Computed values

cubic AlNiRuZr (space group No. 216) was studied in PBEsol+DMFT, where its maximum long-time d-shell magnetic moment in the paramagnetic phase equals 0.115 Bohr magnetons, its maximum equal-time d-shell moment equals 1.429 Bohr magnetons and its quasiparticle mass renormalisation equals 1.214.